Computed values

Task: estimate the DFT (PBEsol) result for cubic Pb2CuReO6 (space group Fm-3m).
Answer: formation energy -1.2 eV per atom

Task: estimate the HSE06 hybrid DFT result for trigonal Nb2W7 (space group P-3m1) (remark: doubtful: it includes the strain energy of another functional's geometry).
Answer: formation energy -0.1 eV per atom

Task: estimate the HSE06 hybrid DFT result for trigonal NaAg2LaP2 (space group P-3m1) (remark: doubtful: it includes the strain energy of another functional's geometry).
Answer: formation energy -0.7 eV per atom

Task: estimate the PET-OMAD-S (machine-learned potential) result for Au4Ga3Pb3 (space group P3m1).
Answer: formation energy -0.1 eV per atom

Task: estimate the HSE06 hybrid DFT result for orthorhombic PtCo5Al6 (space group Cmmm) (remark: doubtful).
Answer: formation energy -0.6 eV per atom

Q: What does rSCAN give for cubic Na3ScF6 (sodium hexafluoroscandate) (space group Fm-3m)?
A: The formation energy is -3.4 eV per atom.

Q: What does MS1 give for AgCu6Ge (space group P-6m2)?
A: The formation energy is 0.0 eV per atom.

Q: What does DFT-LDA give for tetragonal MgZrIn (space group P4/nmm)?
A: The formation energy is -0.2 eV per atom.